Relaxed structures from a DFT study of the reaction RuO4 → RuO3* + O* at a full inhibitor layer of iodoethane (bound by EtI → C2H5* + I*; 1.7 per nm²), less one molecule per cell, on bare TiN(100)

They can include metastable forms and reference structures, such as a clean host or a free molecule. Learned potentials proposed many of the starting structures, and made any amorphous part.

A slab (C6H15I3N80O4RuTi80, net moment 0.8 μB), relaxed in r2SCAN+rVV10 with the first 80 atoms held:
189
Lattice="13.3585 0 0 0 13.3585 0 0 0 22.5" pbc="T T F"
N 0 0 6
N 6.679 0 6
Ti 4.676 0.668 6
Ti 11.355 0.668 6
N 2.672 1.336 6
N 9.351 1.336 6
Ti 0.668 2.004 6
Ti 7.347 2.004 6
N 5.343 2.672 6
N 12.023 2.672 6
Ti 3.34 3.34 6
Ti 10.019 3.34 6
N 1.336 4.008 6
N 8.015 4.008 6
Ti 6.011 4.676 6
Ti 12.691 4.676 6
N 4.008 5.343 6
N 10.687 5.343 6
Ti 2.004 6.011 6
Ti 8.683 6.011 6
N 0 6.679 6
N 6.679 6.679 6
Ti 4.676 7.347 6
Ti 11.355 7.347 6
N 2.672 8.015 6
N 9.351 8.015 6
Ti 0.668 8.683 6
Ti 7.347 8.683 6
N 5.343 9.351 6
N 12.023 9.351 6
Ti 3.34 10.019 6
Ti 10.019 10.019 6
N 1.336 10.687 6
N 8.015 10.687 6
Ti 6.011 11.355 6
Ti 12.691 11.355 6
N 4.008 12.023 6
N 10.687 12.023 6
Ti 2.004 12.691 6
Ti 8.683 12.691 6
Ti 0 0 8.112
Ti 6.679 0 8.112
N 4.676 0.668 8.112
N 11.355 0.668 8.112
Ti 2.672 1.336 8.112
Ti 9.351 1.336 8.112
N 0.668 2.004 8.112
N 7.347 2.004 8.112
Ti 5.343 2.672 8.112
Ti 12.023 2.672 8.112
N 3.34 3.34 8.112
N 10.019 3.34 8.112
Ti 1.336 4.008 8.112
Ti 8.015 4.008 8.112
N 6.011 4.676 8.112
N 12.691 4.676 8.112
Ti 4.008 5.343 8.112
Ti 10.687 5.343 8.112
N 2.004 6.011 8.112
N 8.683 6.011 8.112
Ti 0 6.679 8.112
Ti 6.679 6.679 8.112
N 4.676 7.347 8.112
N 11.355 7.347 8.112
Ti 2.672 8.015 8.112
Ti 9.351 8.015 8.112
N 0.668 8.683 8.112
N 7.347 8.683 8.112
Ti 5.343 9.351 8.112
Ti 12.023 9.351 8.112
N 3.34 10.019 8.112
N 10.019 10.019 8.112
Ti 1.336 10.687 8.112
Ti 8.015 10.687 8.112
N 6.011 11.355 8.112
N 12.691 11.355 8.112
Ti 4.008 12.023 8.112
Ti 10.687 12.023 8.112
N 2.004 12.691 8.112
N 8.683 12.691 8.112
N -0.001 0.01 10.245
N 6.684 0.002 10.236
Ti 4.719 0.682 10.232
Ti 11.313 0.661 10.222
N 2.681 1.334 10.248
N 9.351 1.346 10.243
Ti 0.677 2.043 10.216
N 5.344 2.674 10.232
Ti 3.343 3.337 10.231
Ti 9.994 3.353 10.246
N 1.339 4.01 10.242
N 8.016 4.004 10.244
Ti 6.044 4.655 10.237
Ti 12.695 4.68 10.231
N 10.689 5.34 10.242
Ti 1.994 5.998 10.227
Ti 8.682 5.983 10.228
N 0 6.682 10.238
Ti 11.341 7.317 10.224
Ti 4.654 7.352 10.223
N 2.67 8.007 10.228
N 9.35 8.01 10.249
Ti 7.343 8.649 10.226
Ti 0.703 8.675 10.221
N 12.029 9.343 10.244
Ti 3.344 9.999 10.221
Ti 10.026 10.042 10.219
N 1.336 10.689 10.237
Ti 5.994 11.391 10.231
Ti 12.676 11.36 10.208
Ti 2.039 12.68 10.215
Ti 8.68 12.73 10.235
Ti 7.35 2.001 10.306
N 12.015 2.672 10.252
N 4.016 5.339 10.253
N 6.674 6.673 10.273
N 5.351 9.357 10.254
N 8.01 10.69 10.255
N 4.011 12.023 10.267
N 10.68 12.026 10.259
Ti 2.653 1.319 12.239
Ti 4.004 5.361 12.244
Ti 0.009 6.694 12.243
Ti 12.018 9.378 12.241
Ti 1.348 10.691 12.24
Ti 8.032 10.669 12.239
Ti 13.356 13.34 12.225
N 4.649 0.653 12.301
N 11.375 0.672 12.348
N 0.674 1.99 12.319
N 7.354 2.003 12.314
Ti 12.056 2.682 12.255
N 10.062 3.366 12.329
N 5.988 4.696 12.302
N 12.696 4.686 12.332
N 1.999 5.999 12.342
N 8.685 6.022 12.337
N 4.638 7.358 12.298
N 11.376 7.368 12.305
Ti 9.36 8.016 12.259
N 0.664 8.697 12.322
N 7.357 8.698 12.326
Ti 5.341 9.338 12.26
N 3.335 9.993 12.307
N 10.014 9.995 12.309
N 12.722 11.352 12.29
N 1.978 12.7 12.293
N 8.699 12.659 12.308
N 3.325 3.344 12.352
Ti 6.663 6.711 12.448
N 6.014 11.338 12.353
Ti 3.98 12.021 12.438
Ti 10.703 11.992 12.423
Ti 10.717 5.359 12.549
Ti 2.664 8.025 12.545
Ti 1.341 3.996 12.559
Ti 9.431 1.316 12.675
Ti 5.284 2.683 12.679
Ti 8.018 4.075 12.66
Ti 6.661 13.291 12.681
Ru 7.29 2.005 14.311
O 6.719 0.084 14.417
O 9.218 1.409 14.396
O 5.386 2.633 14.425
O 7.943 3.898 14.396
H 12.257 3.217 14.581
C 10.685 5.735 14.634
H 0.443 6.884 14.624
H 9.33 7.464 14.571
C 2.4 7.894 14.637
C 1.031 3.771 14.65
H 0.008 1.863 14.925
H 3.056 7.066 14.941
H 11.037 7.871 14.916
H 0.943 4.795 15.033
H 9.978 4.974 14.994
C 13.199 2.929 15.091
H 1.96 3.365 15.072
H 11.67 5.491 15.051
I 6.316 6.94 15.129
C 10.256 7.124 15.078
H 0.384 8.597 15.068
H 2.839 8.805 15.065
I 10.946 11.604 15.12
I 3.539 11.95 15.121
C 0.987 7.69 15.16
H 9.98 7.173 16.136
H 12.954 3.044 16.152
H 0.956 7.381 16.21

A slab (C6H15I3N80O4RuTi80, net moment 0.8 μB), relaxed in r2SCAN+rVV10 with the first 80 atoms held:
189
Lattice="13.3585 0 0 0 13.3585 0 0 0 22.5" pbc="T T F"
N 0 0 6
N 6.679 0 6
Ti 4.676 0.668 6
Ti 11.355 0.668 6
N 2.672 1.336 6
N 9.351 1.336 6
Ti 0.668 2.004 6
Ti 7.347 2.004 6
N 5.343 2.672 6
N 12.023 2.672 6
Ti 3.34 3.34 6
Ti 10.019 3.34 6
N 1.336 4.008 6
N 8.015 4.008 6
Ti 6.011 4.676 6
Ti 12.691 4.676 6
N 4.008 5.343 6
N 10.687 5.343 6
Ti 2.004 6.011 6
Ti 8.683 6.011 6
N 0 6.679 6
N 6.679 6.679 6
Ti 4.676 7.347 6
Ti 11.355 7.347 6
N 2.672 8.015 6
N 9.351 8.015 6
Ti 0.668 8.683 6
Ti 7.347 8.683 6
N 5.343 9.351 6
N 12.023 9.351 6
Ti 3.34 10.019 6
Ti 10.019 10.019 6
N 1.336 10.687 6
N 8.015 10.687 6
Ti 6.011 11.355 6
Ti 12.691 11.355 6
N 4.008 12.023 6
N 10.687 12.023 6
Ti 2.004 12.691 6
Ti 8.683 12.691 6
Ti 0 0 8.112
Ti 6.679 0 8.112
N 4.676 0.668 8.112
N 11.355 0.668 8.112
Ti 2.672 1.336 8.112
Ti 9.351 1.336 8.112
N 0.668 2.004 8.112
N 7.347 2.004 8.112
Ti 5.343 2.672 8.112
Ti 12.023 2.672 8.112
N 3.34 3.34 8.112
N 10.019 3.34 8.112
Ti 1.336 4.008 8.112
Ti 8.015 4.008 8.112
N 6.011 4.676 8.112
N 12.691 4.676 8.112
Ti 4.008 5.343 8.112
Ti 10.687 5.343 8.112
N 2.004 6.011 8.112
N 8.683 6.011 8.112
Ti 0 6.679 8.112
Ti 6.679 6.679 8.112
N 4.676 7.347 8.112
N 11.355 7.347 8.112
Ti 2.672 8.015 8.112
Ti 9.351 8.015 8.112
N 0.668 8.683 8.112
N 7.347 8.683 8.112
Ti 5.343 9.351 8.112
Ti 12.023 9.351 8.112
N 3.34 10.019 8.112
N 10.019 10.019 8.112
Ti 1.336 10.687 8.112
Ti 8.015 10.687 8.112
N 6.011 11.355 8.112
N 12.691 11.355 8.112
Ti 4.008 12.023 8.112
Ti 10.687 12.023 8.112
N 2.004 12.691 8.112
N 8.683 12.691 8.112
N 0 0.007 10.248
N 6.681 0.004 10.239
Ti 4.708 0.682 10.244
Ti 11.311 0.652 10.218
N 9.35 1.345 10.237
Ti 0.685 2.038 10.215
N 5.344 2.675 10.233
N 12.015 2.67 10.246
Ti 3.34 3.336 10.233
Ti 9.984 3.355 10.232
N 1.341 4.01 10.24
N 8.013 4.004 10.243
Ti 6.045 4.659 10.234
Ti 12.696 4.683 10.227
N 10.69 5.338 10.238
Ti 1.989 6.003 10.234
Ti 8.681 5.98 10.219
N 13.355 6.681 10.242
Ti 11.344 7.316 10.227
Ti 4.651 7.354 10.226
N 2.669 8.009 10.229
N 9.347 8.01 10.245
Ti 0.699 8.666 10.228
Ti 7.332 8.652 10.215
N 12.027 9.34 10.247
Ti 3.34 10 10.227
Ti 10.03 10.047 10.214
N 1.335 10.687 10.241
Ti 5.988 11.393 10.228
Ti 12.678 11.355 10.21
Ti 2.041 12.683 10.229
Ti 8.679 12.732 10.23
N 2.68 1.333 10.256
Ti 7.352 2.002 10.303
N 4.014 5.341 10.252
N 6.673 6.674 10.272
N 5.346 9.359 10.252
N 8.008 10.692 10.25
N 4.008 12.024 10.272
N 10.68 12.025 10.258
Ti 12.047 2.679 12.222
Ti 4.003 5.366 12.24
Ti 9.347 8.017 12.233
Ti 12.009 9.376 12.249
Ti 1.337 10.678 12.245
Ti 8.034 10.67 12.231
Ti 13.354 13.337 12.229
N 4.651 0.659 12.305
N 11.372 0.67 12.344
Ti 2.644 1.327 12.268
N 0.654 1.998 12.325
N 7.34 1.996 12.311
N 3.336 3.35 12.329
N 10.056 3.357 12.308
N 5.991 4.706 12.308
N 12.704 4.667 12.327
N 8.694 6.025 12.337
Ti 13.352 6.682 12.258
N 4.644 7.354 12.318
N 11.349 7.361 12.328
N 0.655 8.68 12.333
N 7.356 8.706 12.299
Ti 5.34 9.341 12.258
N 3.331 10.001 12.311
N 10.006 9.994 12.303
N 6.019 11.34 12.344
N 12.717 11.347 12.289
N 1.979 12.694 12.331
N 8.701 12.66 12.303
N 1.998 6.008 12.359
Ti 6.669 6.711 12.448
Ti 10.698 11.995 12.418
Ti 10.695 5.35 12.543
Ti 3.978 12.021 12.472
Ti 1.336 3.997 12.559
Ti 2.662 8.02 12.573
Ti 9.428 1.324 12.669
Ti 5.286 2.695 12.666
Ti 8.023 4.065 12.66
Ti 6.667 13.287 12.67
Ru 7.404 2.068 14.305
O 6.796 0.146 14.388
O 9.299 1.432 14.409
O 5.466 2.658 14.4
O 8.021 3.954 14.414
C 10.994 5.45 14.634
H 13.077 6.158 14.594
H 3.01 2.131 14.7
C 1.461 3.681 14.654
C 2.56 8.167 14.671
H 1.333 1.511 14.837
H 1.44 10.041 14.838
H 11.137 4.406 14.947
H 3.551 8.563 14.938
H 2.093 4.497 15.031
H 11.87 7.399 15.018
C 2.006 2.333 15.107
H 0.457 3.85 15.068
H 10.03 5.757 15.062
C 12.12 6.341 15.128
H 2.521 7.146 15.075
I 6.574 7.057 15.131
H 0.473 8.594 15.136
I 10.953 11.557 15.112
I 3.847 11.989 15.153
C 1.464 9.031 15.276
H 2.142 2.262 16.191
H 12.378 6.18 16.18
H 1.606 9.197 16.348

A slab (C4H10I2N80O4RuTi80), relaxed in r2SCAN+rVV10 with the first 80 atoms held:
181
Lattice="13.3585 0 0 0 13.3585 0 0 0 22.5" pbc="T T F"
N 0 0 6
N 6.679 0 6
Ti 4.676 0.668 6
Ti 11.355 0.668 6
N 2.672 1.336 6
N 9.351 1.336 6
Ti 0.668 2.004 6
Ti 7.347 2.004 6
N 5.343 2.672 6
N 12.023 2.672 6
Ti 3.34 3.34 6
Ti 10.019 3.34 6
N 1.336 4.008 6
N 8.015 4.008 6
Ti 6.011 4.676 6
Ti 12.691 4.676 6
N 4.008 5.343 6
N 10.687 5.343 6
Ti 2.004 6.011 6
Ti 8.683 6.011 6
N 0 6.679 6
N 6.679 6.679 6
Ti 4.676 7.347 6
Ti 11.355 7.347 6
N 2.672 8.015 6
N 9.351 8.015 6
Ti 0.668 8.683 6
Ti 7.347 8.683 6
N 5.343 9.351 6
N 12.023 9.351 6
Ti 3.34 10.019 6
Ti 10.019 10.019 6
N 1.336 10.687 6
N 8.015 10.687 6
Ti 6.011 11.355 6
Ti 12.691 11.355 6
N 4.008 12.023 6
N 10.687 12.023 6
Ti 2.004 12.691 6
Ti 8.683 12.691 6
Ti 0 0 8.112
Ti 6.679 0 8.112
N 4.676 0.668 8.112
N 11.355 0.668 8.112
Ti 2.672 1.336 8.112
Ti 9.351 1.336 8.112
N 0.668 2.004 8.112
N 7.347 2.004 8.112
Ti 5.343 2.672 8.112
Ti 12.023 2.672 8.112
N 3.34 3.34 8.112
N 10.019 3.34 8.112
Ti 1.336 4.008 8.112
Ti 8.015 4.008 8.112
N 6.011 4.676 8.112
N 12.691 4.676 8.112
Ti 4.008 5.343 8.112
Ti 10.687 5.343 8.112
N 2.004 6.011 8.112
N 8.683 6.011 8.112
Ti 0 6.679 8.112
Ti 6.679 6.679 8.112
N 4.676 7.347 8.112
N 11.355 7.347 8.112
Ti 2.672 8.015 8.112
Ti 9.351 8.015 8.112
N 0.668 8.683 8.112
N 7.347 8.683 8.112
Ti 5.343 9.351 8.112
Ti 12.023 9.351 8.112
N 3.34 10.019 8.112
N 10.019 10.019 8.112
Ti 1.336 10.687 8.112
Ti 8.015 10.687 8.112
N 6.011 11.355 8.112
N 12.691 11.355 8.112
Ti 4.008 12.023 8.112
Ti 10.687 12.023 8.112
N 2.004 12.691 8.112
N 8.683 12.691 8.112
N 6.682 -0.001 10.237
N 13.351 0.013 10.248
Ti 4.69 0.633 10.225
Ti 11.286 0.641 10.216
N 2.679 1.334 10.246
N 9.35 1.34 10.234
Ti 7.386 1.948 10.221
Ti 0.676 2.04 10.226
N 12.019 2.664 10.249
Ti 3.31 3.354 10.218
Ti 10.024 3.358 10.232
N 1.33 4.006 10.24
Ti 6.02 4.703 10.226
Ti 12.696 4.687 10.229
N 4.006 5.341 10.241
N 10.688 5.337 10.24
Ti 1.987 5.97 10.226
Ti 8.685 6.008 10.223
N 13.357 6.683 10.24
Ti 4.688 7.329 10.226
Ti 11.34 7.308 10.22
N 2.674 8.01 10.242
Ti 0.672 8.682 10.232
Ti 7.345 8.683 10.231
N 12.012 9.346 10.25
Ti 3.351 10.045 10.216
Ti 9.996 10.076 10.225
N 1.328 10.687 10.248
N 8.012 10.686 10.229
Ti 6.049 11.385 10.242
Ti 12.667 11.365 10.221
N 10.682 12.024 10.233
Ti 2.018 12.68 10.206
N 5.348 2.67 10.252
N 8.01 3.998 10.253
N 6.686 6.686 10.271
N 9.354 8.024 10.25
N 5.345 9.357 10.254
N 4.017 12.02 10.264
Ti 8.682 12.687 10.346
Ti 2.663 1.333 12.239
Ti 5.341 2.686 12.222
Ti 12.043 2.68 12.235
Ti 8.005 4.031 12.245
Ti 2.659 8.018 12.228
Ti 9.355 7.994 12.238
Ti 12.039 9.349 12.231
Ti 0.008 13.356 12.223
N 11.392 0.69 12.304
N 7.328 2.043 12.315
N 3.348 3.329 12.329
N 6.002 4.659 12.337
N 12.7 4.669 12.333
Ti 4.007 5.347 12.258
N 1.998 6.018 12.34
N 8.702 6.006 12.327
Ti 13.354 6.678 12.255
N 4.656 7.347 12.343
N 11.351 7.36 12.327
N 7.346 8.684 12.328
Ti 5.322 9.337 12.251
N 3.336 9.987 12.303
N 10.041 9.983 12.313
Ti 1.356 10.685 12.26
N 5.978 11.333 12.317
N 12.709 11.352 12.35
N 1.977 12.706 12.285
N 8.668 12.687 12.316
N 4.663 0.68 12.352
N 0.662 2 12.368
N 10.026 3.36 12.355
Ti 6.662 6.674 12.45
N 0.669 8.681 12.387
Ti 3.973 12.004 12.416
Ti 1.35 4.001 12.533
Ti 10.685 5.35 12.554
Ti 6.604 0.027 12.7
Ti 9.374 1.389 12.703
Ti 7.997 10.618 12.697
Ti 10.739 12.011 12.706
Ru 8.793 12.727 14.295
O 6.846 0.006 14.402
O 9.406 1.304 14.436
O 8.104 10.794 14.405
O 10.706 12.056 14.442
H 13.048 6.22 14.599
C 1.636 4.004 14.652
H 3.692 4.772 14.675
C 10.98 5.474 14.652
H 1.87 2.967 14.927
H 11.16 4.44 14.977
H 2.455 5.989 15.047
H 11.827 7.446 15.021
H 0.672 4.23 15.126
H 10.019 5.772 15.092
C 12.092 6.393 15.137
I 3.496 11.818 15.115
C 2.719 4.936 15.177
I 6.731 6.659 15.165
H 2.942 4.79 16.239
H 12.352 6.24 16.19

A slab (C4H10I2N80O4RuTi80), relaxed in r2SCAN+rVV10 with the first 80 atoms held:
181
Lattice="13.3585 0 0 0 13.3585 0 0 0 22.5" pbc="T T F"
N 0 0 6
N 6.679 0 6
Ti 4.676 0.668 6
Ti 11.355 0.668 6
N 2.672 1.336 6
N 9.351 1.336 6
Ti 0.668 2.004 6
Ti 7.347 2.004 6
N 5.343 2.672 6
N 12.023 2.672 6
Ti 3.34 3.34 6
Ti 10.019 3.34 6
N 1.336 4.008 6
N 8.015 4.008 6
Ti 6.011 4.676 6
Ti 12.691 4.676 6
N 4.008 5.343 6
N 10.687 5.343 6
Ti 2.004 6.011 6
Ti 8.683 6.011 6
N 0 6.679 6
N 6.679 6.679 6
Ti 4.676 7.347 6
Ti 11.355 7.347 6
N 2.672 8.015 6
N 9.351 8.015 6
Ti 0.668 8.683 6
Ti 7.347 8.683 6
N 5.343 9.351 6
N 12.023 9.351 6
Ti 3.34 10.019 6
Ti 10.019 10.019 6
N 1.336 10.687 6
N 8.015 10.687 6
Ti 6.011 11.355 6
Ti 12.691 11.355 6
N 4.008 12.023 6
N 10.687 12.023 6
Ti 2.004 12.691 6
Ti 8.683 12.691 6
Ti 0 0 8.112
Ti 6.679 0 8.112
N 4.676 0.668 8.112
N 11.355 0.668 8.112
Ti 2.672 1.336 8.112
Ti 9.351 1.336 8.112
N 0.668 2.004 8.112
N 7.347 2.004 8.112
Ti 5.343 2.672 8.112
Ti 12.023 2.672 8.112
N 3.34 3.34 8.112
N 10.019 3.34 8.112
Ti 1.336 4.008 8.112
Ti 8.015 4.008 8.112
N 6.011 4.676 8.112
N 12.691 4.676 8.112
Ti 4.008 5.343 8.112
Ti 10.687 5.343 8.112
N 2.004 6.011 8.112
N 8.683 6.011 8.112
Ti 0 6.679 8.112
Ti 6.679 6.679 8.112
N 4.676 7.347 8.112
N 11.355 7.347 8.112
Ti 2.672 8.015 8.112
Ti 9.351 8.015 8.112
N 0.668 8.683 8.112
N 7.347 8.683 8.112
Ti 5.343 9.351 8.112
Ti 12.023 9.351 8.112
N 3.34 10.019 8.112
N 10.019 10.019 8.112
Ti 1.336 10.687 8.112
Ti 8.015 10.687 8.112
N 6.011 11.355 8.112
N 12.691 11.355 8.112
Ti 4.008 12.023 8.112
Ti 10.687 12.023 8.112
N 2.004 12.691 8.112
N 8.683 12.691 8.112
N -0.001 0.008 10.229
Ti 4.66 0.642 10.222
N 9.356 1.345 10.234
Ti 7.386 1.99 10.216
N 5.346 2.67 10.248
N 12.022 2.67 10.242
Ti 3.305 3.348 10.214
Ti 10.053 3.329 10.243
N 1.329 3.998 10.245
Ti 6.017 4.707 10.22
Ti 12.691 4.657 10.237
N 4.004 5.344 10.238
N 10.691 5.334 10.246
Ti 1.987 5.983 10.226
Ti 8.691 6.003 10.222
Ti 4.684 7.346 10.222
Ti 11.342 7.3 10.214
N 2.67 8.014 10.244
N 9.353 8.023 10.246
Ti 7.332 8.648 10.222
Ti 0.664 8.679 10.234
N 5.343 9.353 10.242
N 12.024 9.351 10.247
Ti 3.355 10.046 10.22
Ti 10.034 10.05 10.216
N 1.327 10.688 10.248
N 8.013 10.689 10.248
Ti 5.995 11.363 10.22
Ti 12.668 11.413 10.215
N 10.689 12.028 10.231
Ti 1.994 12.698 10.235
Ti 8.733 12.716 10.221
N 6.686 13.357 10.247
Ti 11.344 0.665 10.333
N 2.662 1.34 10.259
Ti 0.632 2.006 10.25
N 8.023 4.003 10.252
N 6.684 6.678 10.261
N 13.354 6.67 10.253
N 3.999 12.026 10.266
Ti 5.344 2.675 12.22
Ti 7.999 4.032 12.245
Ti 4.024 5.352 12.237
Ti 2.665 8.018 12.229
Ti 9.336 8.01 12.235
Ti 12.031 9.342 12.227
Ti 1.348 10.666 12.242
Ti 8.006 10.678 12.227
Ti 6.65 13.347 12.239
N 4.681 0.684 12.343
N 11.352 0.678 12.309
Ti 2.696 1.339 12.275
N 0.697 2.01 12.302
N 3.365 3.347 12.309
N 9.995 3.381 12.334
N 6.002 4.661 12.331
N 12.706 4.676 12.344
N 8.689 6.01 12.33
Ti 0.001 6.688 12.266
N 4.659 7.355 12.327
N 11.347 7.369 12.309
N 7.35 8.698 12.338
Ti 5.34 9.352 12.253
N 3.334 10 12.327
N 10.008 9.997 12.344
N 6.028 11.348 12.322
N 12.704 11.314 12.299
N 2.003 12.688 12.328
N 8.644 12.667 12.307
N 7.33 2.01 12.355
N 2.008 6.019 12.364
Ti 6.665 6.69 12.425
N 0.667 8.684 12.39
Ti 4.014 12.015 12.444
Ti 1.383 4.017 12.539
Ti 10.661 5.378 12.543
Ti 9.282 1.348 12.701
Ti 12.051 2.731 12.667
Ti 10.666 11.969 12.698
Ti 0.048 13.321 12.681
Ru 11.33 0.55 14.286
O 9.407 1.25 14.42
O 11.992 2.486 14.378
O 10.68 11.994 14.436
O 13.272 13.295 14.409
H 3.204 2.19 14.609
C 1.649 3.734 14.629
C 10.963 5.62 14.628
H 13.112 6.054 14.563
H 1.53 1.567 14.82
H 12.077 7.475 14.898
H 2.272 4.559 15.001
H 11.011 4.582 14.982
H 10.05 6.066 15.046
C 2.214 2.388 15.058
H 0.644 3.863 15.051
C 12.189 6.4 15.074
I 6.643 6.65 15.161
I 4.058 11.929 15.159
H 2.393 2.316 16.136
H 12.423 6.278 16.137

A slab (C4H10I2N80O4RuTi80), relaxed in r2SCAN+rVV10 with the first 80 atoms held:
181
Lattice="13.3585 0 0 0 13.3585 0 0 0 22.5" pbc="T T F"
N 0 0 6
N 6.679 0 6
Ti 4.676 0.668 6
Ti 11.355 0.668 6
N 2.672 1.336 6
N 9.351 1.336 6
Ti 0.668 2.004 6
Ti 7.347 2.004 6
N 5.343 2.672 6
N 12.023 2.672 6
Ti 3.34 3.34 6
Ti 10.019 3.34 6
N 1.336 4.008 6
N 8.015 4.008 6
Ti 6.011 4.676 6
Ti 12.691 4.676 6
N 4.008 5.343 6
N 10.687 5.343 6
Ti 2.004 6.011 6
Ti 8.683 6.011 6
N 0 6.679 6
N 6.679 6.679 6
Ti 4.676 7.347 6
Ti 11.355 7.347 6
N 2.672 8.015 6
N 9.351 8.015 6
Ti 0.668 8.683 6
Ti 7.347 8.683 6
N 5.343 9.351 6
N 12.023 9.351 6
Ti 3.34 10.019 6
Ti 10.019 10.019 6
N 1.336 10.687 6
N 8.015 10.687 6
Ti 6.011 11.355 6
Ti 12.691 11.355 6
N 4.008 12.023 6
N 10.687 12.023 6
Ti 2.004 12.691 6
Ti 8.683 12.691 6
Ti 0 0 8.112
Ti 6.679 0 8.112
N 4.676 0.668 8.112
N 11.355 0.668 8.112
Ti 2.672 1.336 8.112
Ti 9.351 1.336 8.112
N 0.668 2.004 8.112
N 7.347 2.004 8.112
Ti 5.343 2.672 8.112
Ti 12.023 2.672 8.112
N 3.34 3.34 8.112
N 10.019 3.34 8.112
Ti 1.336 4.008 8.112
Ti 8.015 4.008 8.112
N 6.011 4.676 8.112
N 12.691 4.676 8.112
Ti 4.008 5.343 8.112
Ti 10.687 5.343 8.112
N 2.004 6.011 8.112
N 8.683 6.011 8.112
Ti 0 6.679 8.112
Ti 6.679 6.679 8.112
N 4.676 7.347 8.112
N 11.355 7.347 8.112
Ti 2.672 8.015 8.112
Ti 9.351 8.015 8.112
N 0.668 8.683 8.112
N 7.347 8.683 8.112
Ti 5.343 9.351 8.112
Ti 12.023 9.351 8.112
N 3.34 10.019 8.112
N 10.019 10.019 8.112
Ti 1.336 10.687 8.112
Ti 8.015 10.687 8.112
N 6.011 11.355 8.112
N 12.691 11.355 8.112
Ti 4.008 12.023 8.112
Ti 10.687 12.023 8.112
N 2.004 12.691 8.112
N 8.683 12.691 8.112
N 13.351 0.014 10.249
Ti 4.691 0.633 10.223
Ti 11.288 0.643 10.218
N 2.678 1.333 10.245
N 9.351 1.339 10.233
Ti 7.388 1.946 10.218
Ti 0.675 2.042 10.228
N 5.349 2.67 10.25
Ti 3.31 3.355 10.214
Ti 10.028 3.36 10.235
N 1.329 4.006 10.247
N 8.01 3.998 10.25
Ti 6.017 4.705 10.227
Ti 12.69 4.685 10.232
N 4.008 5.341 10.24
N 10.687 5.337 10.234
Ti 1.992 5.967 10.223
Ti 8.688 6.007 10.221
N 13.357 6.683 10.242
Ti 4.688 7.327 10.225
Ti 11.338 7.307 10.222
N 2.674 8.01 10.24
Ti 0.672 8.688 10.229
Ti 7.348 8.682 10.231
Ti 3.351 10.045 10.214
Ti 9.998 10.075 10.227
N 1.329 10.688 10.249
N 8.013 10.686 10.23
Ti 6.05 11.385 10.24
Ti 12.668 11.364 10.223
N 10.682 12.024 10.233
Ti 2.016 12.678 10.205
N 6.683 13.357 10.237
N 12.02 2.665 10.253
N 6.686 6.686 10.271
N 9.354 8.024 10.251
N 12.012 9.345 10.252
N 5.346 9.356 10.253
N 4.018 12.02 10.263
Ti 8.683 12.686 10.349
Ti 0.008 -0.001 12.225
Ti 2.663 1.331 12.236
Ti 5.342 2.683 12.218
Ti 12.045 2.686 12.241
Ti 8.001 4.029 12.24
Ti 13.352 6.675 12.239
Ti 2.659 8.019 12.223
Ti 9.358 7.994 12.24
Ti 5.323 9.336 12.25
Ti 12.042 9.349 12.235
N 11.392 0.69 12.305
N 7.329 2.041 12.312
N 3.352 3.323 12.306
N 10.027 3.355 12.344
N 6.004 4.658 12.341
Ti 4.013 5.346 12.265
N 1.995 6.024 12.33
N 8.691 6.007 12.314
N 4.655 7.348 12.338
N 7.348 8.686 12.326
N 3.338 9.985 12.296
N 10.043 9.983 12.315
Ti 1.36 10.688 12.267
N 5.978 11.332 12.318
N 1.978 12.708 12.279
N 8.671 12.686 12.32
N 4.662 0.678 12.355
N 0.665 2.004 12.378
N 12.693 4.678 12.367
N 11.359 7.352 12.359
N 0.671 8.68 12.386
N 12.71 11.353 12.353
Ti 3.974 12.004 12.407
Ti 1.363 4.007 12.534
Ti 6.665 6.674 12.453
Ti 10.67 5.352 12.584
Ti 6.603 0.025 12.7
Ti 9.375 1.389 12.702
Ti 7.998 10.617 12.696
Ti 10.74 12.012 12.708
Ru 8.783 12.734 14.298
O 6.836 0.007 14.404
O 9.396 1.311 14.436
O 8.099 10.799 14.405
O 10.697 12.062 14.442
H 3.967 4.561 14.508
C 1.822 4.092 14.628
C 10.491 5.43 14.686
H 2.92 5.968 14.844
H 10.048 6.407 14.923
H 1.925 3.052 14.966
H 9.728 4.689 14.956
C 3.049 4.897 15.028
H 0.936 4.492 15.132
I 3.416 11.772 15.101
H 12.547 5.916 15.236
I 6.698 6.714 15.163
H 12.161 4.201 15.342
C 11.755 5.204 15.5
H 3.318 4.803 16.086
H 11.578 5.313 16.575
